{"compound": "Pt4Pd5Zn4", "system": "(110) film, about 14 Å thick (on the ordered crystal's own axes), with Au for the outermost Pt", "method": "HSE06", "DOS within ~0.2 eV of EF [states/eV per atom]": 0.316}
{"compound": "LaRhSn3", "space_group": "#107", "system": "(1 0 0) surface, film thickness 9.5 Å", "method": "r2SCAN+D3(BJ)-ATM+SOC", "DOS within ~0.2 eV of EF [states/eV per atom]": 0.468}
{"compound": "RuZn3", "system": "film with its surfaces parallel to the (100) planes, ≈7 Å thick, Zn → Ag substitution at the outermost Zn sites", "method": "PBEsol", "DOS within ~0.2 eV of EF [states/eV per atom]": 0.677, "degree of spin polarisation around EF [%]": -5.55, "maximum spin magnetic moment on a single atom [Bohr magnetons]": 0.729}
{"compound": "Cu2SnP2", "space_group": "P-3m1", "system": "(10-11) surface, 8.8 Å film", "method": "LDA", "DOS within ~0.2 eV of EF [states/eV per atom]": 0.434}
{"compound": "FeCo3Ni2", "space_group": "#156", "system": "(11-20) surface, film thickness 7.4 Å", "method": "PBEsol", "DOS within ~0.2 eV of EF [states/eV per atom]": 1.210, "degree of spin polarisation around EF [%]": -72.87, "maximum spin magnetic moment on a single atom [Bohr magnetons]": 2.928}
{"compound": "Ni5Cu", "space_group": "#123", "system": "(1 0 1) surface, film thickness 9.6 Å", "method": "r²SCAN", "DOS within ~0.2 eV of EF [states/eV per atom]": 1.000, "degree of spin polarisation around EF [%]": -67.91, "maximum spin magnetic moment on a single atom [Bohr magnetons]": 0.897}
{"compound": "Y2HfGa2", "space_group": "#127", "system": "(1 0 0) surface, film thickness 14.5 Å", "method": "PBEsol", "DOS within ~0.2 eV of EF [states/eV per atom]": 1.104}
{"compound": "LaCuGa", "space_group": "#189", "system": "(10-10) surface, film thickness 12.2 Å", "method": "BEEF-vdW", "DOS within ~0.2 eV of EF [states/eV per atom]": 0.778}
{"compound": "TaV5C4", "system": "film with its surfaces parallel to the (100) planes, thickness ≈ 12 Å, indices referred to the ordered cell", "method": "HISS+SOC", "remark": "doubtful: the run may have ended in a false, metastable or unconverged electronic or spin state", "DOS within ~0.2 eV of EF [states/eV per atom]": 0.340}
{"compound": "YScAs", "space_group": "#129", "system": "(1 0 0) surface, film thickness 6.1 Å", "method": "HSE06", "DOS within ~0.2 eV of EF [states/eV per atom]": 0.902}
{"compound": "Zr2CS MAX phase", "space_group": "P63/mmc", "method": "r²SCAN", "DOS within ~0.2 eV of EF [states/eV per atom]": 0.215}
{"compound": "AgAl", "space_group": "#11", "system": "(0 0 1) surface, film thickness 6.6 Å", "method": "r²SCAN", "remark": "doubtful", "DOS within ~0.2 eV of EF [states/eV per atom]": 0.235}
{"compound": "TaSn", "system": "(001) film, about 11 Å thick", "method": "TM", "DOS within ~0.2 eV of EF [states/eV per atom]": 0.473}
{"compound": "LuPb2", "space_group": "#139", "system": "(1 0 0) surface, film thickness 9.6 Å", "method": "r2SCAN+SOC", "DOS within ~0.2 eV of EF [states/eV per atom]": 0.849}
{"compound": "LaRhGeO", "space_group": "#129", "system": "(1 0 0) surface, film thickness 4.1 Å", "method": "r²SCAN", "remark": "doubtful: the k-mesh, or the interpolation on it, may be too coarse", "DOS within ~0.2 eV of EF [states/eV per atom]": 0.092}
{"compound": "TiRuCoGe", "space_group": "#216", "system": "(1 1 0) surface, film thickness 8.4 Å", "method": "PBEsol", "DOS within ~0.2 eV of EF [states/eV per atom]": 0.475, "maximum spin magnetic moment on a single atom [Bohr magnetons]": 0.000}
{"compound": "RuIr4", "space_group": "#87", "system": "(1 1 0) surface, film thickness 17.1 Å", "method": "optB88-vdW", "DOS within ~0.2 eV of EF [states/eV per atom]": 1.048}
{"compound": "HfPt2Si2", "space_group": "#139", "system": "(1 0 0) surface, film thickness 5.9 Å", "method": "r²SCAN", "DOS within ~0.2 eV of EF [states/eV per atom]": 0.592}
{"compound": "CrIr2Rh", "space_group": "#40", "system": "(1 0 0) surface, film thickness 8.5 Å", "method": "LDA", "remark": "doubtful", "DOS within ~0.2 eV of EF [states/eV per atom]": 1.152, "degree of spin polarisation around EF [%]": 4.30, "maximum spin magnetic moment on a single atom [Bohr magnetons]": 1.937}
{"compound": "Fe4Pd3Ni", "space_group": "C2/m", "system": "(010) surface, 5.4 Å film", "method": "PBEsol", "DOS within ~0.2 eV of EF [states/eV per atom]": 0.973, "degree of spin polarisation around EF [%]": -67.56, "maximum spin magnetic moment on a single atom [Bohr magnetons]": 3.132}
{"compound": "SnGe4C", "space_group": "Cm", "method": "PBEsol", "DOS within ~0.2 eV of EF [states/eV per atom]": 0.110, "GH [GPa]": 49.37, "VRH-averaged elastic modulus E [GPa]": 122.5, "Hill-averaged Poisson ratio": 0.241, "estimated Vickers hardness (empirical correlation) [GPa]": 7.455, "speed of sound (longitudinal, polycrystalline) [km/s]": 5.005}
{"compound": "BaMg2Ag4Zn", "space_group": "R-3m", "system": "(11-20) surface, 9.2 Å film", "method": "PBEsol", "remark": "doubtful", "DOS within ~0.2 eV of EF [states/eV per atom]": 0.466}
{"compound": "TaCrAlC", "space_group": "#187", "system": "(11-20) surface, film thickness 6.0 Å", "method": "r²SCAN", "DOS within ~0.2 eV of EF [states/eV per atom]": 0.495, "degree of spin polarisation around EF [%]": 28.72}
{"compound": "Hf3ZrBi2P2", "space_group": "#156", "method": "HSEsol", "DOS within ~0.2 eV of EF [states/eV per atom]": 0.215}
{"compound": "YSc2Pd3", "space_group": "#123", "system": "(1 1 0) surface, film thickness 7.1 Å", "method": "HSE06", "DOS within ~0.2 eV of EF [states/eV per atom]": 0.498}
{"compound": "Pd8GaGe2", "space_group": "#71", "system": "(0 0 1) surface, film thickness 5.8 Å", "method": "PBEsol", "DOS within ~0.2 eV of EF [states/eV per atom]": 0.588}
{"compound": "Y3PdZn3Si2", "space_group": "#189", "method": "LDA", "DOS within ~0.2 eV of EF [states/eV per atom]": 0.433}
{"compound": "Sc2ZrZn", "system": "film with its surfaces parallel to the (110) planes, roughly 9 angstroms thick, using the ordered phase's crystallographic axes, outermost scandium atoms replaced by aluminum", "method": "HSE06", "remark": "doubtful", "DOS within ~0.2 eV of EF [states/eV per atom]": 0.417}
{"compound": "Hf6GaBi2", "space_group": "#189", "system": "(10-10) surface, film thickness 6.6 Å", "method": "TASK", "DOS within ~0.2 eV of EF [states/eV per atom]": 0.666}
{"compound": "Ti3CoS6", "space_group": "#148", "method": "LDA", "DOS within ~0.2 eV of EF [states/eV per atom]": 0.516}
{"compound": "CaNiGa4", "space_group": "Pmma", "system": "(001) surface, 13.6 Å film", "method": "PBEsol", "DOS within ~0.2 eV of EF [states/eV per atom]": 0.326}
{"compound": "Rb2TaCl6", "space_group": "#225", "system": "(1 1 1) surface, film thickness 5.7 Å", "method": "PBEsol", "DOS within ~0.2 eV of EF [states/eV per atom]": 1.147}